{"formula": "Cs2Hg2Br2I3Cl", "sg": "Pm", "case": "-0.8% uniaxial strain along [001]", "xc": "DFT (PBEsol)", "volume [Å³/atom]": 43.0}
{"formula": "Nb4GaC2P", "sg": "P-6m2", "case": "at 4.5 GPa", "xc": "DFT (LDA)", "density of states within about 0.2 eV of the Fermi level [states/eV per atom]": 0.370}
{"formula": "Ir2CoNiAl4", "sg": "P4/mmm", "xc": "OFR2", "density of states within about 0.2 eV of the Fermi level [states/eV per atom]": 0.393}
{"formula": "ordered Ta0.25Nb0.75P2", "sg": "P1", "xc": "WC", "remark": "doubtful: it includes the strain energy of another functional's geometry", "formation energy [eV/atom]": -0.79}